We ran HSE06 on Ti$_{\mathrm{Si}}$ in silicon (charge -1, spin 1/2, about D2d symmetry, nucleus: Ti with 4 Si at 2.50 Å, part of the defect and with the most spin) (remark: transition-metal guests' couplings missed their lab check; sensitive to the k-mesh; much of the isotropic part may be the PAW potential's error; the orbital term is left out, and may be large) and found that its principal titanium-47 hyperfine parameter closest to zero is 5.65 MHz, its ⁴⁷Ti principal hyperfine coupling constant (intermediate in magnitude) is 5.65 MHz, its largest-magnitude principal value of the ⁴⁷Ti hyperfine tensor is 39.4 MHz and its core-polarization contribution to the ⁴⁷Ti isotropic hyperfine coupling is 46.0 MHz.
We ran HSE06 on Cu$_{\mathrm{Ti}}$ in anatase (titanium dioxide) (charge -2, spin 1/2, about C2v symmetry, nucleus: Ti with 6 O at 1.86 to 2.01 Å, 3.71 Å from the atom with the most spin, mean of 2 alike) (remark: hardly checked against measurements for such a metal) and found that its principal titanium-47 hyperfine parameter closest to zero is -0.48 MHz, its ⁴⁷Ti principal hyperfine coupling constant (intermediate in magnitude) is -0.94 MHz, its largest-magnitude principal value of the ⁴⁷Ti hyperfine tensor is -1.81 MHz and its core-polarization contribution to the ⁴⁷Ti isotropic hyperfine coupling is 0.68 MHz.
When Ti$_{\mathrm{i}}$ in 4H-silicon carbide (4H polytype, charge 0, spin 1, about Cs symmetry, nucleus: Ti with 6 C at 2.13 to 2.36 Å and 6 Si at 2.20 to 2.46 Å, part of the defect and with the most spin) is calculated with HSE06 (remark: transition-metal guests' couplings missed their lab check; the ground state is unsure; much of the isotropic part may be the PAW potential's error; the orbital term is left out, and may be large), the principal titanium-47 hyperfine parameter closest to zero is 12.6 MHz, the ⁴⁷Ti principal hyperfine coupling constant (intermediate in magnitude) is 19.6 MHz, the largest-magnitude principal value of the ⁴⁷Ti hyperfine tensor is 23.0 MHz and the core-polarization contribution to the ⁴⁷Ti isotropic hyperfine coupling is 26.4 MHz.
We ran HSE06 on Ti on Hf's site in HfZrO4 (space group Pc) (polar orthorhombic phase, Hf and Zr in alternate (001) planes, charge -1, spin 1/2, about C1 symmetry, nucleus: Ti with 7 O at 2.03 to 2.42 Å, part of the defect and with the most spin) (remark: transition-metal guests' couplings missed their lab check; much of the isotropic part may be the PAW potential's error; the orbital term is left out, and may be large) and found that its principal titanium-47 hyperfine parameter closest to zero is 24.8 MHz, its ⁴⁷Ti principal hyperfine coupling constant (intermediate in magnitude) is 27.5 MHz, its largest-magnitude principal value of the ⁴⁷Ti hyperfine tensor is 80.6 MHz and its core-polarization contribution to the ⁴⁷Ti isotropic hyperfine coupling is 62.0 MHz.
When Ti on Si's site in beta-Si3N4 (space group P63/m) (charge -1, spin 1/2, about Cs symmetry, nucleus: Ti with 4 N at 1.93 to 1.99 Å, part of the defect and with the most spin) is calculated with HSE06 (remark: transition-metal guests' couplings missed their lab check; much of the isotropic part may be the PAW potential's error; the orbital term is left out, and may be large), the principal titanium-47 hyperfine parameter closest to zero is 3.92 MHz, the ⁴⁷Ti principal hyperfine coupling constant (intermediate in magnitude) is 47.1 MHz, the largest-magnitude principal value of the ⁴⁷Ti hyperfine tensor is 52.7 MHz and the core-polarization contribution to the ⁴⁷Ti isotropic hyperfine coupling is 53.4 MHz.
When a vacancy of O next to a vacancy of Ti in tetragonal SrTiO3 (space group I4/mcm) (charge -1, spin 1/2, on the O site with 4 Sr and 2 Ti at a mean 2.49 Å, about C1 symmetry, nucleus: Ti with 6 O at 1.84 to 2.03 Å, 2.0 Å from the atom with the most spin) is calculated with HSE06 (remark: this charge is never the stable one; some of the distortion may be the host's own), the principal titanium-47 hyperfine parameter closest to zero is 2.96 MHz, the ⁴⁷Ti principal hyperfine coupling constant (intermediate in magnitude) is 3.91 MHz, the largest-magnitude principal value of the ⁴⁷Ti hyperfine tensor is 4.57 MHz and the core-polarization contribution to the ⁴⁷Ti isotropic hyperfine coupling is -1.98 MHz.